Within r²SCAN, a Ga atom (bonded to 5 O; 3.06 Å from the defect) at interstitial H (charge +1; as a hydroxyl; nearest metals In at 2.6 Å, In at 2.6 Å, In at 2.9 Å, Ga at 3.1 Å and In at 3.1 Å) in amorphous InGaZnO4 of low density (5.24 g/cm³) (remark: such values missed their lab check; a learned potential made the glass) is found to have a nuclear quadrupole coupling constant C_Q of ⁷¹Ga of -9.9 MHz and an EFG tensor asymmetry of 0.35.
A Ga atom (bonded to 4 O at 1.80 to 1.94 Å) in amorphous ternary oxide containing gallium and zinc in a mole ratio of 2 to 1 (melt-quench model no. 2, without defects) was studied in r²SCAN (remark: such values missed their lab check; a learned potential made the glass), where its nuclear quadrupole coupling constant C_Q of ⁷¹Ga equals -27.7 MHz and its EFG tensor asymmetry equals 0.79.
A Ga atom (bonded to 4 O; 3.36 Å from the defect) at interstitial H (charge -1; as H on metal; nearest metals Zn at 1.7 Å, Ga at 1.7 Å, Ga at 3.1 Å, Ga at 3.4 Å and Zn at 3.5 Å) in amorphous mixed oxide of indium, gallium and zinc in the atomic proportions 2:2:1 was studied in LAK on r2SCAN geometries (remark: such values missed their lab check; a learned potential made the glass; usually not the lowest form at this charge), where its nuclear quadrupole coupling constant C_Q of ⁷¹Ga equals 12.6 MHz.
Within r²SCAN, a Ga atom (bonded to 4 O; to 5 O without the defect; 2.07 Å from the defect) at an O vacancy (charge +2; the missing O was bonded to 3 Ga; nearest metals Ga at 2.0 Å, Ga at 2.1 Å, Ga at 2.5 Å, In at 3.0 Å and Ga at 3.3 Å) in amorphous ternary oxide containing indium and gallium in a mole ratio of 1 to 5 (remark: such values missed their lab check; a learned potential made the glass) is found to have a nuclear quadrupole coupling constant C_Q of ⁷¹Ga of -22.5 MHz and an EFG tensor asymmetry of 0.55.
Within r2SCAN with semicore states, a Ga atom (bonded to 5 O at 1.85 to 2.07 Å) in amorphous mixed oxide of indium, gallium and zinc in the atomic proportions 1:3:2 (melt-quench model no. 1, without defects) (remark: such values missed their lab check; a learned potential made the glass) is found to have a nuclear quadrupole coupling constant C_Q of ⁷¹Ga of 12.5 MHz.
A Ga atom (bonded to 4 O; to 5 O without the defect; 3.24 Å from the defect) at interstitial H (charge -1; as a hydroxyl; nearest metals Ga at 2.4 Å, Ga at 2.4 Å, Ga at 2.5 Å, Ga at 2.8 Å and Ga at 3.2 Å) in Ga₂O₃ in the amorphous state was studied in r²SCAN (remark: such values missed their lab check; a learned potential made the glass; metals trap two of the electrons, and in HSE06 such forms are almost never as stable as charge +1; includes a lasting rearrangement of the glass; the sign means little, as η is near 1), where its nuclear quadrupole coupling constant C_Q of ⁷¹Ga equals 19.3 MHz and its EFG tensor asymmetry equals 0.92.
Within HSE06 on r2SCAN geometries, a Ga atom (bonded to 4 O; 2.89 Å from the defect) at an O vacancy holding one H (charge +1; as H on metal; the missing O was bonded to 1 In and 2 Ga; nearest metals Ga at 1.8 Å, In at 2.2 Å, Ga at 2.9 Å, Ga at 3.4 Å and Ga at 3.6 Å) in amorphous mixed oxide of indium, gallium and zinc in the atomic proportions 2:3:1 (remark: such values missed their lab check; a learned potential made the glass; includes a lasting rearrangement of the glass) is found to have a nuclear quadrupole coupling constant C_Q of ⁷¹Ga of -14.7 MHz.
A Ga atom (bonded to 5 O at 1.80 to 2.34 Å) in amorphous In-Ga-Zn oxide (In:Ga:Zn = 1:3:6) (defect-free, quenched sample 1) was studied in HSE06 on r2SCAN geometries (remark: such values missed their lab check; a learned potential made the glass), where its nuclear quadrupole coupling constant C_Q of ⁷¹Ga equals 24.3 MHz.
A Ga atom (bonded to 5 O; 3.72 Å from the defect) at an O vacancy holding two H (charge +2; as one H on metal and a hydroxyl; the missing O was bonded to 1 In and 2 Ga; nearest metals Ga at 1.8 Å, In at 2.1 Å, Ga at 2.2 Å, In at 3.3 Å and Ga at 3.6 Å) in amorphous ternary oxide containing indium and gallium in a mole ratio of 1 to 2 was studied in r²SCAN (remark: such values missed their lab check; a learned potential made the glass; the structure isn't a minimum in HSE06), where its nuclear quadrupole coupling constant C_Q of ⁷¹Ga equals 10.9 MHz and its EFG tensor asymmetry equals 0.70.
Within r2SCAN with semicore states, a Ga atom (bonded to 4 O at 1.82 to 1.89 Å) in amorphous Ga-Zn oxide (Ga:Zn = 5:1) (defect-free, quenched sample 2) (remark: such values missed their lab check; a learned potential made the glass; the sign means little, as η is near 1) is found to have a nuclear quadrupole coupling constant C_Q of ⁷¹Ga of -10.0 MHz.
A Ga atom (bonded to 5 O; 2.45 Å from the defect) at interstitial H (charge -1; as a hydroxyl; nearest metals Ga at 2.4 Å, Zn at 2.5 Å, Zn at 2.5 Å, In at 2.5 Å and Zn at 2.6 Å) in amorphous mixed oxide of indium, gallium and zinc in the atomic proportions 2:1:3 was studied in LAK on r2SCAN geometries (remark: such values missed their lab check; a learned potential made the glass; it may ionize in a larger cell; metals trap two of the electrons, and in HSE06 such forms are almost never as stable as charge +1; includes a lasting rearrangement of the glass), where its nuclear quadrupole coupling constant C_Q of ⁷¹Ga equals -24.8 MHz.
Within LAK on r2SCAN geometries, a Ga atom (bonded to 4 O; 3.74 Å from the defect) at an O vacancy (charge 0; the missing O was bonded to 2 In and 2 Zn; nearest metals Zn at 1.7 Å, In at 2.2 Å, In at 2.6 Å, Zn at 3.0 Å and Ga at 3.1 Å) in amorphous mixed oxide of indium, gallium and zinc in the atomic proportions 1:1:2 (remark: such values missed their lab check; a learned potential made the glass) is found to have a nuclear quadrupole coupling constant C_Q of ⁷¹Ga of 21.7 MHz.